Computed values

silicon-doped c-BN (F-43m) (Si on 6.25% of B sites, 5.3×10²¹ Si atoms per cm³), without spin-orbit coupling, periodic arrangement of neutral dopant atoms, undoped bulk r2SCAN cell dimensions | r²SCAN (remark: not checked against measurements) | energy shift of the top of the valence band on doping, with the cores of the host atoms lined up -0.203 eV | Bloch spectral weight of the VB edge 99 % | Si contribution to the valence band maximum 1.3 % | doping-induced conduction band edge shift (aligned at the host cores) -0.508 eV | spectral weight retained by the conduction band edge 98 % | silicon character of the conduction band edge 14 %
Al2SiO5/GaN(0001) interface, added F atom (bonded to 1 Ga at 1.84 Å and 1 Al at 2.10 Å with an angle of 149°; 0.7 Å into the amorphous Al2SiO5 from the interface at the Ga face (0001) of GaN) at a Ga dangling bond (backed by three N) with added F (charge 0; 0.2 Å into the GaN from the interface at the Ga face (0001) of GaN) in a stack | HSE06 (remark: one small model of the interface) | q_F (IAO, ground state) -0.49 e
β-silicon nitride [P6_3/m], C_Si–Va_N pair, 3-coordinate N site, mean N–Si bond length 1.74 Å, spin-only moments 1 μB (charge 0) and 0 μB (charge -1), charge 0 in a higher-lying local minimum | DD-r2SCAN (remark: other motions may carry the capture; such barriers missed their lab check, and real ones can be far lower) | Marcus barrier for electron capture in charge state 0 0.53 eV
a 3-atom Bi cluster on bare RuO2(110), unreacted with the surface | RPBE (remark: the same calculation in r2SCAN+rVV10 missed its lab check; the slab's magnetism may be an artefact) | energy of the heaped or upright form relative to the flat-lying form 0.61 eV
hexagonal lanthanum oxide, O_i–O_i pair, charge -2, at a 6-fold site of O, C1 symmetry, local vibrational mode: the 3rd highest of 6 | PBEsol at r2SCAN's lattice (remark: its lab check passed, but had no case like this; may lie within the host's longitudinal optical band) | harmonic frequency calculated in the 70-atom host supercell with one k-point 575 cm⁻¹
clean (111) surface of iridium, C atom (bonded to O and 2 C, and to Ir of the surface; C-O 1.44 Å, C-C 1.50 to 1.51 Å, C-surface Ir 2.18 Å; one of 2 alike) of intact adsorbed Ir(acac)3, coverage 0.63 × 10¹⁴ cm⁻² | r2SCAN ΔSCF on r2SCAN+rVV10 geometries (remark: not checked against measurements) | core-level C 1s binding-energy shift (relative to C bonded to O and 2 C in gaseous Ir(acac)3, after adding the adsorbate-free surface's work function) -0.86 eV | initial-state part of the C 1s shift (relative to C bonded to O and 2 C in gaseous Ir(acac)3, after adding the adsorbate-free surface's work function) 1.51 eV | final-state (screening) part of the C 1s shift (relative to C bonded to O and 2 C in gaseous Ir(acac)3, after adding the adsorbate-free surface's work function) -2.37 eV
HfO2 [Pca21], C on O's site next to C on O's site, charge -1, spin 1/2, on the O site with 4 Hf at a mean 2.18 Å and the O site with 4 Hf at a mean 2.18 Å, about C1 symmetry, nucleus: C with 1 C at 1.48 Å and 4 Hf at 2.18 to 2.52 Å, part of the defect and with the most spin | r2SCAN on HSE06 geometries (remark: the electron may be partly the host's own) | net unpaired spin inside the atomic Voronoi polyhedron 0.406 electrons
W(110) surface carrying 1.2 adsorbed sulfur atoms per nm², with no termination before adsorption, reaction S(g) → S(surface), 0.85 nm^2 surface supercell | r2SCAN+rVV10 (remark: this method missed its lab check) | mean differential reaction energy over the range from zero to this coverage -6.52 eV
alpha-alumina, Ca_Al–Hf_Al pair, charge -1, spin 1/2, about C3 symmetry, nucleus: Ca with 6 O at 2.09 to 2.29 Å, part of the defect, 2.83 Å from the atom with the most spin | r2SCAN on HSE06 geometries | quadrupole coupling constant e²qQ/h of ⁴³Ca -4.04 MHz | net unpaired spin inside the atomic Voronoi polyhedron 0.068 electrons
O_i near the a-Al2O3/1L-MoS2 interface, 0.2 Å into the monolayer MoS2 from interface 1, bonded to 1 S at charge 0, bonded to 1 Al + 1 S at charge -2 | HSE06+D3(BJ) (remark: one site in one model; one charge is only metastable; includes a wider rearrangement of the stack; not converged with the cell's size; this method missed its lab check) | ε(0/-1) − E_VBM (monolayer MoS2) 2.13 eV | (0/-1) transition level below the conduction band minimum of monolayer MoS2 -0.01 eV | ε(0/-1) − E_VBM, a-Al2O3 2.67 eV | CTL (0/-1) depth below the a-Al2O3 CBM 2.77 eV | ε(-1/-2) − E_VBM (monolayer MoS2) 2.23 eV | (-1/-2) transition level below the conduction band minimum of monolayer MoS2 -0.11 eV
the gas-phase ion-pair formation e⁻ + GaCl3(NHMe2) → GaCl2(NHMe2)⁺ + Cl⁻ + e⁻ | CCSD(T)//ωB97X-D3(BJ) (remark: not checked against measurements) | 0 K thermochemical limit for the reaction 7.41 eV
cubic yttrium oxide, point defect H_i, μ_tot(q = +1) = 0 μB, μ_tot(q = 0) = 1 μB | DD-r2SCAN (remark: one charge is never the lowest (negative U); such values missed their lab check) | vertical photoionization energy for electron emission from charge state 0 2.42 eV
Ni [Fm-3m], free-standing 1 nm diameter [100] nanowire, 26 atoms per repeat, 300 K, current along the wire | RPBE on rescaled PBEsol geometries (remark: not checked against measurements; a lower magnetic state may have been missed) | G_ball 12.0 G₀ | area-normalized ballistic conductance 1.13 ×10¹⁵ S/m² | per-area ballistic conductance ratio (G/A)/(G/A)_bulk 0.641 | σ/σ_bulk in the constant relaxation time approximation with τ = τ_bulk 0.676 | percentage of ballistic conductance carried by majority-spin electrons 49 %
one hydrogen atom introduced into the amorphous Ti42C17N41 structure, in one cell, at the highest saddle of the easiest endless path, with nearby atoms N 1.30, Ti 1.83, Ti 2.10 Å away | r²SCAN (remark: a learned potential made the glass) | q_Bader(H) -0.06 e | approximate partial volume of H 1.5 Å3 | largest single-atom displacement in the host matrix (species: Ti) 0.18 angstrom
amorphous InGaZnO4, In atom (with a share of the trapped electrons; neighbours O at 2.15, 2.15, 2.22, 2.23 and 2.50 Å; nearest metal In at 2.98 Å; 2.0 Å from the defect) at an O vacancy with one H 4.1 Å away (charge -1; as H on metal; the missing O was bonded to 2 Ga and 1 Zn; the metals nearest to the vacant site are In at 2.0 Å, In at 2.1 Å, In at 2.4 Å, Ga at 2.8 Å and Ga at 3.5 Å) | r²SCAN (remark: such values missed their lab check, which had only other elements; a learned potential made the glass; it may ionize in a larger cell; metals trap two of the electrons, and in HSE06 such forms are almost never as stable as charge +1) | ¹¹⁵In nuclear quadrupole coupling constant (C_Q) 159 MHz | electric-field-gradient (EFG) asymmetry η 0.67
diamond cubic silicon, Bi_Si–Va_Si pair, charge 0, spin 1/2, about Cs symmetry, nucleus: Si with 4 Si at 2.36 Å, 6.66 Å from the atom with the most spin | PBEsol on HSE06 geometries (remark: the ground state is unsure; may be spin-contaminated; rough, as it's sensitive to the k-mesh; the isotropic part lacks core polarization) | ²⁹Si isotropic hf coupling (A_xx + A_yy + A_zz)/3 5.82 MHz | ²⁹Si anisotropic hyperfine parameter b (with A∥ = a + 2b) 1.34 MHz
SiO2 on GaN(1-100), Si atom (bonded to 2 O at 1.60 to 1.61 Å, 1 N at 1.84 Å and 1 Si at 2.48 Å; 1.5 Å from the defect's centre; 0.9 Å into the amorphous SiO2 from the interface) at an O vacancy (charge 0; 1.4 Å into the amorphous SiO2 from the interface) in a stack | r2SCAN ΔSCF on HSE06 geometries (remark: atoms' shifts narrowly missed their lab check; one small model of the interface; the frozen core made Si's shifts 12% too large in test molecules) | XPS binding-energy shift of Si 2p from the same atom's defect-free value -0.67 eV
interstitial H close to the interface of a nitrided SiO2 layer on 4H-SiC(11-20), z = 2.3 Å into a-SiO2 (z = 0 at interface 1), nearest bonded atoms 1 N at q = +1 and 1 Si at q = -1 | HSE06 (remark: one site in one model; its depth differs with its charge) | net spin polarization N↑ − N↓ in charge state +1 0.00 Bohr magnetons | shortest bond distance from the H atom, to a neighbouring N, charge state +1 1.024 angstrom | partial charge of the hydrogen atom from intrinsic atomic orbitals, charge state +1 0.33 e
gaseous Al(CH3CH(CH3)O)(CH3)I | ωB97X-D3(BJ) | magnitude of the dipole moment 1.11 D
SiH4* → SiH3* + H* on O-precovered, Si-terminated tetragonal WSi2(112) (14.5 O/nm²), cell cross-section 1.24 nm^2 | rev-vdW-DF2 (remark: this method missed its lab check on clean surfaces' barriers; the layer has a lower arrangement that the search missed; the barrier may be too high, as the path starts above the reactants' lowest state; the surface itself rearranges; the layer rearranges into a higher form than its reference, and a lower one may exist; may include a further rebuilding of the surface; it binds differently on the clean surface) | transition-state energy relative to that on the clean surface, both referenced to the gas phase 1.59 eV
titanium nitride (TiN) [Fm-3m], ordered alloy with S on 1 of 8 N sites, neutral Ti8N7S cell of symmetry Fm-3m, in tension along [100], other stresses relaxed | r²SCAN | strain energy at 15% tensile strain 201.1 meV atom⁻¹ | strain energy at 17.5% tensile strain 245.8 meV atom⁻¹ | strain energy at 20% tensile strain 289.8 meV atom⁻¹
amorphous In2O3, O atom (bonded to 4 In; to 3 In without the defect; 3.38 Å from the defect) at an O vacancy with one H 3.8 Å away (charge -1; as H on metal; the missing O was bonded to 3 In; the metals nearest to the vacant site are In at 1.8 Å, In at 1.9 Å, In at 2.2 Å, In at 3.5 Å and In at 3.5 Å) | r²SCAN (remark: not checked against measurements; a learned potential made the glass; it may ionize in a larger cell; metals trap two of the electrons, and in HSE06 such forms are almost never as stable as charge +1; without the cell's charged background, about 0.2 eV higher per unit of positive charge; with the core hole its sign may differ) | ΔE_B(O 1s, initial state) with respect to the pristine-film O average -0.27 eV | O 1s BE shift (initial state only, same atom, defective minus pristine) -0.02 eV
Ru(Me-amd)2(CO)2 adsorbed on Ru(10-15) precovered with 11.8 H per nm², 1.69 nm² cell, Me-amd: N,N'-dimethylacetamidinate | rev-vdW-DF2 (remark: an adsorbed state may be short-lived) | q_ads (Bader) -1.09 e | work function change upon adsorption, ΔΦ -1.37 eV | largest harmonic frequency of the adsorbed species 3071 cm⁻¹
α-cristobalite SiO2(101) slab with single (Q3) silanols at a coverage of 4.9 nm⁻², O atom (in C3H9O5Si; bonded to 2 O) of the adsorbed product of the step O-SiMe(OMe)2* + O3 → O-Si(OMe)2(OOOMe)* (earlier: SiMe(OMe)3 binds at O-H and loses OMe as MeOH), coverage 0.61 × 10¹⁴ cm⁻² | HSE06 ΔSCF on r2SCAN+rVV10 geometries (remark: its lab check passed, but had no case like this; the product may have lower forms; less sure, as electrons probably drifted into a level that the hole pulls down) | BE(O 1s) relative to E_vac of the surface prior to adsorption (single-line experimental calibration) 540.98 eV | ΔE_B(O 1s) relative to the substrate line 3.02 eV